Q: What does HISS give for oxygen vacancy near the interface of silicon (110) with SiO₂ (2.6 Å into a-SiO₂ from interface 2, 2 Si neighbors, EF = E_VBM(Si), O₂ molecule reference) (remark: one site in one model; its rebonding leaves an atom further out short of a bond; not checked against measurements)?
A: The defect formation energy E_f for q = +2 is 5.96 eV.

Task: estimate the optB88-vdW//rev-vdW-DF2 result for H adatom on Si-precovered (9.8 per nm²), Si-terminated NbSi₂(101̄2) (periodic surface cell of 1.53 square nanometres) (remark: the same calculation in rev-vdW-DF2 missed its lab check on clean surfaces).
Answer: formation energy with H₂(g) as the reference state -0.48 eV and ΔΔE_ads vs. clean surface (positive = weaker binding) -0.06 eV

Q: What does HISS give for near-interface V_Si in a SiO₂/Si₀.₇₅Ge₀.₂₅(110) stack (Si₀.₇₅Ge₀.₂₅ strained to Si) (interface 1, 0.8 Å into the Si₀.₇₅Ge₀.₂₅ layer, first shell 1 O + 3 Si, EF at the VBM (Si₀.₇₅Ge₀.₂₅), μ_Si from elemental Si) (remark: one site in one model; includes a wider rearrangement of the stack; a charge may be bound only by the small cell; not checked against measurements)?
A: The defect formation energy E_f for q = 0 is 2.40 eV.

Q: What does rev-vdW-DF2 give for TaHCp2(NH) adsorbed on N-terminated ε-TaN(10-11) (remark: this method missed its lab check)?
A: The ΔE_form (ref. Ta(s), CH₄(g), NH₃(g), H₂(g)) is 6.04 eV.

Task: estimate the r2SCAN+rVV10//rev-vdW-DF2 result for CH3CCH2 adsorbed on Hf/N-terminated HfN(100) (remark: the same calculation in rev-vdW-DF2 missed its lab check).
Answer: formation energy referenced to gas-phase CH₄ and H₂ 2.52 eV

Task: estimate the RPBE//rev-vdW-DF2 result for SiHI₂ on Ni/Si-terminated NiSi(111) in the presence of preadsorbed iodine (5.2 × 10¹⁴ atoms/cm²) (periodic surface cell of 1.16 square nanometres) (remark: the same calculation in rev-vdW-DF2 missed its lab check on clean surfaces; the layer rearranges into a higher form than its reference, and a lower one may exist; an adsorbed state may be short-lived).
Answer: E_form (ref. HI(g), SiH₄(g), H₂(g)) 0.16 eV and ΔΔE_ads vs. clean surface (positive = weaker binding) 1.83 eV

Task: estimate the rev-vdW-DF2 result for SiH2Cl adsorbed on Ru/Si-terminated CsCl-type RuSi(110) precovered with 12.3 O per nm² (0.97 nm² cell) (remark: this method missed its lab check on clean surfaces; the surface itself rearranges; the layer rearranges into a lower form than its reference; the search may have missed a lower arrangement of the layer; may include a further rebuilding of the surface).
Answer: E_form (ref. SiH₄(g), HCl(g), H₂(g)) -1.00 eV and ΔΔE_ads vs. clean surface (positive = weaker binding) 1.22 eV

Task: estimate the r2SCAN+rVV10//rev-vdW-DF2 result for adsorbed CH₃O on Rh(211) bearing 1.7 preadsorbed 1,1,1,5,5,5-hexafluoroacetylacetonate (hfac) groups per nm² (1.78 nm² cell, hfac: hexafluoroacetylacetonate) (remark: the same calculation in rev-vdW-DF2 missed its lab check on clean surfaces; the layer has a lower arrangement that the search missed; the search may have missed a lower arrangement of the layer; the slab's lower magnetic state isn't used).
Answer: E_form (ref. CH₄(g), H₂O(g), H₂(g)) 0.38 eV

Task: estimate the PBEsol on r2SCAN geometries result for a neutral aluminum vacancy in cubic rhodium aluminide (Pm3̄m, cubic) (remark: not checked against measurements).
Answer: E_form vs. elemental bulk Al 2.22 eV

Q: What does RPBE//rev-vdW-DF2 give for Ir(cod)Cp adsorbed on Ir(211) (cod: 1,5-cyclooctadiene) (remark: the same calculation in rev-vdW-DF2 missed its lab check; an adsorbate's ring lies on the surface, and has nearly left its metal)?
A: The formation energy (against Ir(cod)Cp(g)) is -1.28 eV and the formation energy (reference species: Ir(s), CH₄(g), H₂(g)) is 14.90 eV.

Task: estimate the HSE result for amorphous indium tin zinc oxide (In:Sn:Zn = 3:1:2 in atomic ratio) with interstitial hydrogen (averaged over sites, Fermi level at EC, chemical potential from ½H₂) (remark: a learned potential made the glass; not checked against measurements; some of its traps are shallow in r2SCAN, and may ionise in a larger cell).
Answer: E^f (q = -1) 0.75 eV

Q: What does optB88-vdW//rev-vdW-DF2 give for atomic P adsorbed on Al/Cu-terminated η2-CuAl(001) (axes b < c < a) (remark: the same calculation in rev-vdW-DF2 missed its lab check)?
A: The formation energy referenced to gas-phase PH₃ and H₂ is -1.37 eV.

Task: estimate the RPBE//rev-vdW-DF2 result for cyclo[CCHCHCHCH] adsorbed on the mixed Al/Cu termination of θ-CuAl₂(101) (remark: the same calculation in rev-vdW-DF2 missed its lab check).
Answer: formation energy referenced to gas-phase CH₄ and H₂ 7.06 eV

Task: estimate the HSE06 (relaxed in HSE06) result for a single F-for-O substitution in an amorphous oxide with cation composition In:Ga:Zn = 1:3:6 (O site originally coordinated by Ga (1.93 Å) and three Zn (1.96, 1.99, 2.05 Å), EF at the CBM, referenced to ½F₂ and ½O₂) (remark: a learned potential made the glass; not checked against measurements; one site in one model; includes a lasting rearrangement of the glass).
Answer: E^f (q = +1) -0.94 eV

Q: What does optB88-vdW//rev-vdW-DF2 give for AlH(CH₃) adsorbed on Ta-precovered (17.9 nm⁻²) Al-terminated Al₃Ta(110) (periodic surface cell of 1.4 square nanometres) (remark: the same calculation in rev-vdW-DF2 missed its lab check on clean surfaces; an adsorbed state may be short-lived)?
A: The E_form (ref. Al(s), CH₄(g)) is -1.79 eV and the ΔΔE_ads vs. clean surface (positive = weaker binding) is -1.75 eV.

Task: estimate the r²SCAN result for oxygen interstitial close to the amorphous Al₂O₃/amorphous InGaZnO₄ interface (5.0 Å into amorphous Al₂O₃ from interface 2, bonded to 2 Al + 1 O at charge 0 and to 3 Al at charge -2, EF at the VBM of amorphous InGaZnO₄, relative to O₂ molecules) (remark: one site in one model; its depth differs with its charge; not checked against measurements).
Answer: defect formation energy E_f for q = -2 3.05 eV

Q: What does r²SCAN give for near-interface V_Si in a SiO₂/Si₀.₅Ge₀.₅(001) stack (Si₀.₅Ge₀.₅ strained to Si) (0.6 Å into the amorphous SiO2 from interface 1, at a site bonded to 1 Ge + 2 O + 1 Si, Fermi level at the VBM of Si0.5Ge0.5, against Si) (remark: one site in one model; its rebonding leaves an atom further out short of a bond; not converged with the cell's size; not checked against measurements)?
A: The defect formation energy E_f for q = 0 is 1.66 eV, the defect formation energy E_f for q = -1 is 1.49 eV and the defect formation energy E_f for q = -2 is 1.89 eV.

Q: What does HSE give for O-site Cl in amorphous Ga-Zn mixed oxide ([Ga]:[Zn] = 1:1) (site-averaged, Fermi level at the conduction band minimum (n-type limit), ½Cl₂ and ½O₂ references) (remark: a learned potential made the glass; not checked against measurements)?
A: The E^f (q = +1) is 2.37 eV.

Q: What does r2SCAN+rVV10//rev-vdW-DF2 give for CH2C adsorbed on Si/Ti-terminated Ti5Si3(0001) (remark: the same calculation in rev-vdW-DF2 missed its lab check; run without spin, with rev-vdW-DF2's change with spin added; the program warned about an electronic state; an adsorbed atom has sunk below the surface)?
A: The formation energy referenced to gas-phase CH₄ and H₂ is 1.30 eV.

Task: estimate the r2SCAN+rVV10//rev-vdW-DF2 result for atomic H adsorbed on Si-terminated CoSi2(111) precovered with 0.7 iPr-dad per nm² (1.49 nm² cell, iPr-dad: 1,4-diisopropyl-1,4-diazabutadiene) (remark: the same calculation in rev-vdW-DF2 missed its lab check on clean surfaces).
Answer: formation energy with H₂(g) as the reference state -0.51 eV

Q: What does HSE give for O vacancy in amorphous In–Zn–O with a cation ratio In:Zn of 1:1 (mean of 7 O sites, each with 2 In + 2 Zn nearest neighbours, EF = CBM, against ½O₂) (remark: a learned potential made the glass; not checked against measurements)?
A: The E^f (q = +2) is 2.40 eV.

Task: estimate the HSE result for an O vacancy holding one H in amorphous Ga-Zn oxide (Ga:Zn = 2:1) (mean over 7 sites with 3 Ga around the site, Fermi level at the conduction band minimum, against ½O2 and ½H2) (remark: a learned potential made the glass; not checked against measurements).
Answer: E^f (q = +1) 4.30 eV

Task: estimate the RPBE//rev-vdW-DF2 result for COOH adsorbed on CH₂CHCH₂-precovered Ru(0001) with 2.9 CH₂CHCH₂ per nm² (periodic surface cell of 1.02 square nanometres) (remark: the same calculation in rev-vdW-DF2 missed its lab check on clean surfaces).
Answer: E_form (ref. H₂O(g), CH₄(g), H₂(g)) 2.28 eV and ΔΔE_ads vs. clean surface (positive = weaker binding) 0.40 eV

Q: What does r²SCAN give for interstitial oxygen close to the interface of Al₂O₃ with the (0001) face of 4H-SiC (0.5 Å into the amorphous Al2O3 from interface 2, the C face, (000-1), of 4H-SiC against Al2O3, bonded to 3 Al at charge 0, bonded to 4 Al at charge -2, Fermi level at the VBM of 4H-SiC, against O2 molecules) (remark: one site in one model; includes a wider rearrangement of the stack; the defect moves or rebonds away from this site; not converged with the cell's size; not checked against measurements)?
A: The defect formation energy E_f for q = 0 is -2.25 eV.

Task: estimate the rev-vdW-DF2 result for SiH₃SiH₂ adsorbed on Br-precovered (7.4 nm⁻²) Si-terminated Mo₃Si(110) (periodic surface cell of 1.35 square nanometres) (remark: this method missed its lab check on clean surfaces; the layer rearranges into a higher form than its reference, and a lower one may exist; an adsorbed state may be short-lived).
Answer: formation energy referenced to gas-phase SiH₄ and H₂ 0.13 eV

Q: What does rev-vdW-DF2 give for Al(CH3)2Cp adsorbed on Al-terminated NiAl(100) (remark: this method missed its lab check; an adsorbate's ring lies on the surface, and has nearly left its metal)?
A: The formation energy (against Al(CH3)2Cp(g)) is -2.70 eV and the formation energy (reference species: Al(s), CH₄(g), H₂(g)) is 4.34 eV.

Task: estimate the RPBE//rev-vdW-DF2 result for SiH3SiHSiH3 adsorbed on Si-terminated TiSi(210) (axes b < c < a) (remark: the same calculation in rev-vdW-DF2 missed its lab check; an adsorbate has partly split).
Answer: formation energy referenced to gas-phase SiH₄ and H₂ -0.97 eV

Task: estimate the HSE result for hydrogen interstitial close to the amorphous La₂O₃/amorphous HfO₂ interface (host a-La₂O₃, depth from interface 1: 0.7 Å, bonded neighbors: 1 O at q = +1, 1 Hf and 2 La at q = -1, Fermi level: VBM of a-La₂O₃, reservoir: H₂ molecules) (remark: one site in one model; not converged with the cell's size; not checked against measurements).
Answer: defect formation energy E_f for q = -1 3.39 eV

Q: What does optB88-vdW//rev-vdW-DF2 give for Al(CH3CH(CH2)CH3)2 adsorbed on Al-terminated D023-ZrAl3(110) (remark: the same calculation in rev-vdW-DF2 missed its lab check; some starts fell apart, so it may be short-lived)?
A: The formation energy (reference species: Al(s), CH₄(g), H₂(g)) is 3.89 eV.

Q: What does r2SCAN+rVV10//rev-vdW-DF2 give for COOH adsorbed on the Al/Ru termination of RuAl(110) (remark: the same calculation in rev-vdW-DF2 missed its lab check; the slab's lower magnetic state isn't used)?
A: The E_form (ref. H₂O(g), CH₄(g), H₂(g)) is 1.10 eV.

Q: What does HSE give for a single F-for-O substitution in an amorphous oxide with cation composition In:Ga:Zn = 2:1:2 (in place of an O atom that was bonded to Ga at 1.78 and 1.91 Å and In at 2.15 Å, Fermi level at the bottom of the conduction band, with 1/2 F₂ and 1/2 O₂ as references) (remark: a learned potential made the glass; not checked against measurements; one site in one model)?
A: The E^f (q = +1) is -1.31 eV.

Q: What does HSE give for Ge on Si's site near the interface of amorphous SiO2 on amorphous InGaZnO4 (0.9 Å into the amorphous SiO2 from interface 2, at a site bonded to 4 O, Fermi level at the VBM of amorphous InGaZnO4, against Ge and Si) (remark: one site in one model; not checked against measurements)?
A: The defect formation energy E_f for q = 0 is 3.44 eV.